With transition-state theory on RPBE with r2SCAN+rVV10's prefactor, we obtain for Si/Ta(100) (single adatom) (remark: the same calculation in r2SCAN+rVV10 missed its lab check on barriers) a surface-diffusion hop rate per path, lowest-barrier direction, 25 °C of 3.7e-25 s⁻¹, a surface-diffusion hop rate per path, lowest-barrier direction, 100 °C of 1.2e-17 s⁻¹, a surface-diffusion hop rate per path, lowest-barrier direction, 250 °C of 4.3e-09 s⁻¹ and a surface-diffusion hop rate per path, lowest-barrier direction, 400 °C of 0.00024 s⁻¹.
Calculations on a pair made of a lanthanum substitutional on zirconium and a titanium substitutional on hafnium in ordered Hf<sub>0.5</sub>Zr<sub>0.5</sub>O<sub>2</sub> (space group Pc) (polar orthorhombic phase, Hf and Zr in alternate (001) planes, charge 0, spin 1/2, about C1 symmetry, nucleus: Zr with 7 O at 2.03 to 2.29 Å, 2.17 Å from the atom with the most spin) with DD-PBE0 on HSE06 geometries (remark: a lower, rearranged state exists) yield a quadrupole interaction constant eQV_zz/h for zirconium-91 of 34.9 MHz and a N↑ − N↓ in the atom's Voronoi cell of -0.015 electrons.
Calculations on an N atom (bonded to 5 Ti at 1.96 to 2.11 Å; 2.2 Å from the defect's centre; 1.1 Å into the electrode from the electrode's outer plane that the polarization points towards) at a Ti vacancy (2.3 Å into the electrode from the electrode's outer plane that the polarization points towards) in a stack of orthorhombic Hf<sub>0.5</sub>Zr<sub>0.5</sub>O<sub>2</sub> capacitor with TiN(111) electrodes and an excess of 5.6 oxygen atoms per nm² with r2SCAN (remark: one small model of the interface; the oxide has a head-to-head domain wall) yield a Bader partial charge q of nitrogen (ground state) of -1.72 e.
With HSE06 on r2SCAN geometries, we obtain for an O atom (bonded to 4 Zn at 1.91 to 2.05 Å) in amorphous ternary oxide containing gallium and zinc in a mole ratio of 1 to 5 (defect-free quenched configuration #7) (remark: such values missed their lab check; a learned potential made the glass) a ¹⁷O C_Q of -2.18 MHz.
Calculations on the etch step (*O)3SiF + HF(g) + HF(g) → (*O)2SiF2 + *OH + HF(g) (HF breaking the Si-O back bond, with a second HF as the proton's relay; once the site has reacted with 1 HF) on α-quartz SiO<sub>2</sub>(0001) (bare, siloxane-bridged surface, no silanols) (in-plane cell area of 1.44 nm²) with r2SCAN+rVV10 yield a post-reaction outward dipole of the simulation cell minus that of the pre-reaction surface (any gas-phase product excluded) of 0.03 e Å.
With HSE06, we obtain for (Ba, Ta) co-doped monoclinic HfO<sub>2</sub> (P21/c) with 6.25% Ba and 12.5% Ta on the cation sites (cell and ions relaxed to zero stress, single Hf<sub>26</sub>Ta<sub>4</sub>Ba<sub>2</sub>O<sub>64</sub> SQS cell) (remark: not checked against measurements) an average high-frequency dielectric constant ε<sub>∞</sub> of 4.30.
With DD-r2SCAN, we obtain for a pair made of a magnesium substitutional and a single vacancy in cubic diamond (C) (total magnetization (μB): 2 for q = -2, 1 for q = -3) (remark: an unsure charge correction; such values missed their lab check) a vertical emission energy for radiative electron capture at charge state -2 of 1.19 eV, an optical ionization energy (vertical) for electron detrapping from charge -3 of 1.29 eV, an E<sub>em</sub>^vert (h⁺ capture, initial q = -3) of 4.30 eV and a vertical photoionization energy for hole emission from charge state -2 of 4.40 eV.
With PBEsol on r2SCAN+rVV10 geometries, we obtain for a wurtzite Al<sub>0.67</sub>Sc<sub>0.33</sub>N(0001) film sandwiched between two Pt(111) electrodes under short-circuit boundary conditions (8 cation planes thick, ordered alloy with zigzag chains of the rarer cation, fcc Pt strained to fit the film, single domain, with 1/3 O added for each outermost cation at its top interface, polarized toward the top interface) (remark: not checked against measurements; an interface reacted) an electric field across the film thickness (negative when opposing the polarisation) of -3.6 MV/cm.
Calculations on a pair made of an aluminum substitutional on scandium and a hydrogen interstitial defect in C-type Sc<sub>2</sub>O<sub>3</sub> (charge +1, C1 symmetry, local vibrational mode: the 2nd highest of 3, a bend or wag of H across its bond to O) with r2SCAN yield a proportion of the vibrational mode's kinetic energy localised on the hydrogen of the defect of 0.94 and an angle of the mode eigenvector to a ⟨100⟩ axis at the defect's hydrogen atom of 23 °.
Calculations on the reaction O-Zr(OMe)3* + H2O → O-Zr(OH)(OMe)2* + MeOH (co-reactant's ligand exchange; following O-H* + Zr(OMe)4 → O-Zr(OMe)3* + MeOH; the grafted Zr is bonded to two O of the surface) on hydroxylated m-ZrO<sub>2</sub>(-111) (4.5 bridging OH nm⁻²) (simulation cell of area 1.33 nm²) with rev-vdW-DF2//r2SCAN+rVV10 (remark: r2SCAN+rVV10 missed its lab check on barriers; a higher saddle may lie on the way; the barrier may be largely the molecule's release from another site) yield a ΔE‡ relative to the adsorbed reactants of 0.85 eV, a TS energy relative to isolated reactants of -0.18 eV, a ΔE‡_rev (adsorbed products → TS) of 0.29 eV and an overall activation energy (maximum energy increase from any state to any later state, including desorption) of 1.18 eV.
Calculations on the reaction H2* → 2 H* on Al/Rh-terminated RhAl(110) precovered with 3.0 N(CH3)2 per nm² (1.01 nm² cell) with r2SCAN+rVV10//rev-vdW-DF2 (remark: not checked against measurements; it may split as it lands) yield a reaction energy relative to isolated adsorbed species, without coadsorbate interactions of -0.72 eV.
With HSE06, we obtain for Cl on O's site next to Zr on Al's site in α-Al2O3 (space group R-3c) (charge +1, spin 1/2, about C1 symmetry, nucleus: Al with 6 O at 1.80 to 1.99 Å, 3.18 Å from the atom with the most spin) a ²⁷Al C<sub>Q</sub> of -4.23 MHz, an asymmetry of the EFG tensor of 0.67, a N↑ − N↓ in the atom's Voronoi cell of 0.006 electrons, a N<sub>s</sub>↑ − N<sub>s</sub>↓ in the atom's PAW sphere of 0.002 electrons, a p-projected spin magnetization within the atom's PAW sphere of 0.001 electrons and an integrated d spin density inside the atomic PAW sphere of 0.002 electrons.
With r2SCAN, we obtain for Pd (space group Fm-3m) ([100] tensile deformation with full transverse and shear relaxation) (remark: a lower, probably false magnetic state was set aside; past the first instability in r2SCAN) a minimum eigenvalue of the acoustic tensor at 7.5% tensile strain of -1.6 GPa, a minimum eigenvalue of the acoustic tensor at 10% tensile strain of -3.6 GPa, a minimum eigenvalue of the acoustic tensor at 12.5% tensile strain of -5.8 GPa, a minimum eigenvalue of the acoustic tensor at 20% tensile strain of -12.1 GPa and a minimum eigenvalue of the acoustic tensor at 30% tensile strain of -30.7 GPa.
With r2SCAN, we obtain for an O atom (bonded to 1 In and 3 Zn; 3.62 Å from the defect) at an O vacancy holding one H (charge -1; as H on metal; the missing O was bonded to 2 In and 2 Zn; nearest metals In at 1.9 Å, Zn at 2.1 Å, Zn at 2.1 Å, In at 2.2 Å and Zn at 3.5 Å) in amorphous ternary oxide containing indium and zinc in a mole ratio of 1 to 2 (remark: such values missed their lab check; a learned potential made the glass; it may ionize in a larger cell; metals trap two of the electrons, and in HSE06 such forms are almost never as stable as charge +1) a ¹⁷O C_Q of 2.54 MHz and an asymmetry η<sub>Q</sub> of the quadrupole coupling tensor of 0.20.
With r2SCAN, we obtain for Ni_Si at the (131) twin boundary in C54 TiSi<sub>2</sub> (substituted atom: Si, distance to boundary plane: 0.5 Å, area per solute: 0.73 nm², axis convention: a < b < c) (remark: not checked against measurements) an energy change on moving the solute from a substitutional site in bulk TiSi<sub>2</sub> to the segregation site of -1.15 eV.
Calculations on the reaction Hf-O + H2 → Hf-H + H-O of one molecule with one Hf-O bond in a-Hf<sub>2</sub>Si<sub>2</sub>O<sub>5</sub>N<sub>2</sub> (mean of representative bonds, n = 3) with r2SCAN on r2SCAN+rVV10 geometries (remark: barely checked against measurements; a learned potential made the glass; probably about 0.2 eV too low, to judge by coupled cluster on molecules; the search is unsure in glasses with a metal; at some sites the attacked bond doesn't fully break) yield a ΔE‡ (relative to the separated gas molecule and glass) of 2.16 eV.
Calculations on an In atom (neighbours O at 2.03, 2.07, 2.14, 2.21 and 2.28 Å; nearest metal In at 3.08 Å; 2.16 Å from the defect) at an O vacancy (charge +2; the missing O was bonded to 4 In; nearest metals In at 2.1 Å, In at 2.2 Å, In at 2.5 Å, In at 2.6 Å and Zn at 3.4 Å) in amorphous In-Ga-Zn-O (In:Ga:Zn = 10:1:1) with r2SCAN (remark: such values missed their lab check, which had only other elements; a learned potential made the glass) yield a C_Q(¹¹⁵In) of -322 MHz and an asymmetry η<sub>Q</sub> of the quadrupole coupling tensor of 0.67.
With HSE06-D3(BJ)//r2SCAN+rVV10, we obtain for the ligand transfer Cl* + HI → I* + HCl, which hands I to a top Hf atom (originally bonded to 4 O and 3 Cl) on m-HfO<sub>2</sub>(-111) chlorinated to 9.2 Cl per nm² (cell area 1.31 nm²) (remark: r2SCAN+rVV10 missed its lab check on barriers; a far lower form of the product probably exists; a lower path may exist; includes the strain of a crowded layer; the saddle may be that of another motion) a barrier for the reverse step, starting from the adsorbed products of 0.30 eV.
Calculations on an In atom (bonded to 6 O; 3.44 Å from the defect) at an O vacancy with one H 2.8 Å away (charge -1; as H on metal; the missing O was bonded to 4 In; the metals nearest to the vacant site are In at 1.8 Å, In at 2.1 Å, In at 2.1 Å, In at 2.6 Å and In at 3.7 Å) in amorphous In<sub>2</sub>O<sub>3</sub> with r2SCAN (remark: not checked against measurements; a learned potential made the glass; it may ionize in a larger cell; metals trap two of the electrons, and in HSE06 such forms are almost never as stable as charge +1; without the cell's charged background, about 0.2 eV higher per unit of positive charge; with the core hole its sign may differ) yield an initial-state chemical shift of the In 1s binding energy from its mean in the defect-free film of 0.11 eV and a change in the atom's initial-state In 1s binding energy on introducing the defect of 0.07 eV.
Calculations on F on N's site next to Mn on Ga's site in wurtzite GaN (space group P63mc) (charge +2, spin 2, about Cs symmetry, nucleus: Ga with 4 N at 1.94 to 1.98 Å, 3.14 Å from the atom with the most spin, mean of 2 alike) with HSE06 yield an e²qQ/h for ⁶⁹Ga of 10.4 MHz, an asymmetry of the EFG tensor of 0.37, a N↑ − N↓ in the atom's Voronoi cell of 0.009 electrons, a N<sub>s</sub>↑ − N<sub>s</sub>↓ in the atom's PAW sphere of 0.004 electrons and a p-projected spin magnetization within the atom's PAW sphere of 0.007 electrons.
Calculations on the mean spectrum of 8 random O atoms in amorphous ternary oxide containing gallium and zinc in a mole ratio of 1 to 2 (defect-free quenched configuration #6, spectral broadening 1 eV, measured ZnO peak used as the energy calibration standard) with r2SCAN with a full core hole (remark: such values missed their lab check; a learned potential made the glass) yield an O K-edge XANES onset energy at σ = 0.25 Mb of 532.36 eV, an intensity-weighted mean energy of the O K-edge absorption (528–548 eV) of 538.60 eV and an energy of the absorption maximum in the single-peaked O K-edge spectrum of 535.1 eV.
Calculations on GaN (space group P6_3mc) doped with 6.1×10²⁰ cm⁻³ of Hf replacing 1.39% of the Ga atoms (neutral dopants in a periodic supercell, undoped r2SCAN lattice parameters, without SOC) with TASK on r2SCAN geometries (remark: not checked against measurements) yield a center of the conduction-band Hf d level relative to the valence band edge of 5.15 eV, an energy above the valence band edge of the bottom of the conduction-band Hf d level of 4.98 eV, an upper limit of the conduction-band Hf d level above the valence band maximum (VBM) of 5.46 eV, a Hf d-level filling in the conduction band of 0.0 % and a proportion of the hafnium d level in the conduction band residing on hafnium of 45 %.
Calculations on O added to a Si dangling bond backed by two C and one N, near the interface between nitrided SiO<sub>2</sub> and the (11-20) face of 4H-SiC (0.7 Å deep in the 4H-SiC, measured from interface 2) with HSE06 (remark: one site in one model; the passivant also bonds to other atoms) yield a total spin moment in charge state +1 of 0.00 Bohr magnetons, an O–N bond length, the shortest bond of the O atom, in charge state +1 of 1.495 Å and an intrinsic atomic orbital (IAO) partial charge of O in charge state +1 of -0.50 e.
With r2SCAN, we obtain for an O atom (bonded to 2 In and 2 Zn; 3.47 Å from the defect) at an O vacancy holding one H (charge -1; as H on metal; the missing O was bonded to 2 In and 2 Zn; nearest metals Zn at 1.7 Å, Zn at 2.0 Å, In at 2.3 Å, In at 2.4 Å and Ga at 3.5 Å) in amorphous In-Ga-Zn-O (In:Ga:Zn = 5:1:3) (remark: such values missed their lab check; a learned potential made the glass; it may ionize in a larger cell; metals trap two of the electrons, and in HSE06 such forms are almost never as stable as charge +1) a ¹⁷O C_Q of 2.44 MHz and an asymmetry η<sub>Q</sub> of the quadrupole coupling tensor of 0.89.
Calculations on the band of the C-C stretch of CH bonded to two C (mixed with the bend of CH bonded to two C; the highest in wavenumber of 3 such; one mode per cell) at the reacting site after the step Si-H* + CoCp2 → Si-C5H5* + CoH(C5H5) on dimerized Si(100) slab (2×1 reconstruction, one terminal H per dimer atom) (simulation cell of 1.2 nm²) with rev-vdW-DF2 (remark: the product may have lower forms) yield an average bond length for the stretching mode of 1.369 Å.
With r2SCAN, we obtain for an O atom (bonded to 3 In and 1 Zn; 2.71 Å from the defect) at an O vacancy holding one H (charge +1; as H on metal; the missing O was bonded to 3 In; nearest metals In at 2.0 Å, In at 2.3 Å, In at 2.3 Å, Zn at 3.0 Å and In at 3.4 Å) in amorphous ternary oxide containing indium and zinc in a mole ratio of 5 to 1 (remark: not checked against measurements; a learned potential made the glass; without the cell's charged background, about 0.2 eV higher per unit of positive charge; with the core hole its sign may differ) an initial-state chemical shift of the O 1s binding energy from its mean in the defect-free film of 0.35 eV and a change in the atom's initial-state O 1s binding energy on introducing the defect of 0.32 eV.
Calculations on Zn-doped AlSb (F-43m, 6.25% of Al sites substituted, 1.1×10²¹ cm⁻³) (without spin-orbit coupling, r2SCAN+rVV10 cell size and shape kept as before doping, periodically spaced neutral dopants) with HSE06 on r2SCAN geometries (remark: not checked against measurements) yield an E<sub>VBM</sub> − E<sub>F</sub> of the pure host at equal hole concentration with a homogeneous compensating background charge of 0.280 eV.
Calculations on a Ga atom (with a share of the trapped electrons; neighbours O at 1.82, 1.90 and 2.01 Å; nearest metal Ga at 2.48 Å; 1.53 Å from the defect) at an O vacancy with one H 2.6 Å away (charge -1; as H on metal; the missing O was bonded to 4 Ga; the metals nearest to the vacant site are Ga at 1.5 Å, Ga at 1.8 Å, Ga at 2.3 Å, Ga at 2.3 Å and Ga at 3.3 Å) in amorphous Ga<sub>2</sub>O<sub>3</sub> with r2SCAN ΔSCF (remark: not checked against measurements; a learned potential made the glass; metals trap two of the electrons; without the cell's charged background, about 0.2 eV higher per unit of positive charge) yield an E<sub>B</sub>(Ga 2p) − ⟨E<sub>B</sub>(Ga 2p, defect-free film)⟩ of -0.90 eV.
With HISS + transition-state theory with a kT/h prefactor, we obtain for a vacant O site near the interface of orthorhombic-phase Hf<sub>0.5</sub>Zr<sub>0.5</sub>O<sub>2</sub>(100) on amorphous Al<sub>2</sub>O<sub>3</sub> (2.3 Å into the amorphous Al2O3 from interface 1, total charge +1, reaction: H in the O vacancy → the vacancy + H on a nearby anion) (remark: one path at one site in one model; not checked against measurements) a log10 k<sub>f</sub> (k<sub>f</sub> in s⁻¹, ZPE-corrected) at 125 °C of -33.0 and a log10 k<sub>f</sub> (k<sub>f</sub> in s⁻¹, ZPE-corrected) at 400 °C of -14.0.
With r2SCAN, we obtain for Al-doped CdTe (F-43m, 9.0×10²⁰ cm⁻³, 6.25% of Cd sites substituted) (without spin-orbit coupling, r2SCAN+rVV10 cell size and shape kept as before doping, periodically spaced neutral dopants) (remark: not checked against measurements) a doped-to-undoped band velocity ratio at the Fermi surface, corrected for supercell band folding of 0.98, an unfolded spectral weight at the Fermi level of 91 %, an Al character of the band at the Fermi surface of 6.4 % and a band weight on replaced host atom (undoped, at FS) of 3.4 %.
With r2SCAN ΔSCF, we obtain for a Ga atom (with a share of the trapped electrons; neighbours O at 1.87, 1.94, 1.95 and 2.03 Å; nearest metal Ga at 2.47 Å; 4.9 Å from the defect) at interstitial H (charge -1; as a hydroxyl; nearest metals Ga at 2.3 Å, Zn at 2.4 Å, Ga at 2.6 Å, Ga at 3.1 Å and Zn at 3.2 Å) in amorphous ternary oxide containing gallium and zinc in a mole ratio of 5 to 1 (remark: not checked against measurements; a learned potential made the glass; metals trap two of the electrons; without the cell's charged background, about 0.2 eV higher per unit of positive charge) an E<sub>B</sub>(Ga 2p) − ⟨E<sub>B</sub>(Ga 2p, defect-free film)⟩ of -0.98 eV.
With LAK with a full core hole on r2SCAN geometries, we obtain for an O atom (neighbours Zn at 1.98 Å (which has 4 O), In at 2.20 Å (6 O), In at 2.26 Å (5 O), Zn at 2.27 Å (5 O)) in amorphous ternary oxide containing indium and zinc in a mole ratio of 2 to 1 (defect-free quenched configuration #4, spectral broadening 1 eV, measured ZnO peak used as the energy calibration standard) (remark: such values missed their lab check; a learned potential made the glass) an O K-edge XANES onset energy at σ = 0.25 Mb of 531.51 eV, an intensity-weighted mean energy of the O K-edge absorption (528–548 eV) of 537.76 eV, a 1st peak energy in O K-XANES (of 3 peaks) of 534.3 eV, an E<sub>peak</sub> (O K-edge XAS, 2nd of 3 peaks) of 537.5 eV and a position of the 3rd of 3 oxygen K-edge X-ray absorption peaks of 545.0 eV.